Calculated properties

Crystal  Symmetry  Method  CBM energy above the H⁺/H₂ level at pH 7 (HSE06) [eV]  VBM offset below the O₂/H₂O redox level at pH 7 (HSE06) [eV]  Limiting overpotential available for splitting neutral water on the most stable crystal face at the HSE06 level [eV]
monoclinic Cu2CdSiSe2S2(100) surface  C2, #5  band alignment (HSE06, as a correction to r2SCAN+rVV10)  0.49  0.18  0.18
monoclinic ordered Mg0.25Cd0.5Zn0.25GeN2(010) surface  Pc, #7  band alignment (HSE06, as a correction to r2SCAN+rVV10)  0.78  1.08  0.78